First-principles data

- surface-bound Ta(CO)2 on silicon-terminated TaSi2(10-12): rev-vdW-DF2 d_min(Ta–Si), adsorbate Ta to surface Si 2.55 Å, shortest adsorbate-surface Ta-Ta bond length 3.17 Å, longest tantalum-carbon bond length in the adsorbate 2.12 Å, carbon–oxygen bond length in the adsorbate 1.16 Å
- TaCl5 on bare CoSi2(111) terminated by a Si-Co-Si trilayer, molecularly adsorbed at 0.91 per nm²: r2SCAN+rVV10 (remark: at best metastable, as a reacted form is lower in r2SCAN+rVV10) d_min(Ta_ads-Si_surf) 3.13 Å, d_min(Ta_ads-Co_surf) 2.58 Å, d_min(Cl_ads-Si_surf) 2.21 Å, largest change in Ta–Cl bond distance upon adsorption 0.346 Å